DFT results

MgCd$_3$S$_4$ in P$\bar{4}$3m, cubic, Al incorporated on the Mg sublattice, at the chemical potential limit most favorable to the defect
functional: r²SCAN+rVV10 with HSE06 band edges
formation energy with Fermi level in mid gap: -0.76 eV